Within HSEsol, HgZnCuBS4 (#82) is found to have a calculated bandgap of 1.98 eV.